First-principles data

formula & symmetry & case & method & remark & result \\
\hline
BaCdOPo & P63mc & +2.25% biaxial strain in the (10-10) plane & r2SCAN meta-GGA & without LO-TO splitting & top zone-centre optical mode 483 cm⁻¹ \\
ordered Si₀.₅Ge₀.₅ & No. 69 & biaxially strained by -0.5% in the (001) plane & Tersoff (force field) & doubtful: it relaxed to a cell whose proportions differ from the given one's by over 8% & atomic volume 22 Å3/atom \\
WVMo₂S₈ & No. 187 & - & rVV10 & - & density of states N(E) averaged over approximately EF ± 0.4 eV 0.146 states/eV per atom; spin polarisation of the electronic states near the Fermi level -33.13 %; arithmetic mean of the Voigt and Reuss shear moduli 34.18 GPa; aggregate Young's modulus Y (VRH) 85.37 GPa; C11 202.7 GPa; C12 54.40 GPa \\
MgCd₂AsClI₂ & No. 6 & - & DFT (PBEsol) & - & atomic volume 34 Å3/atom \\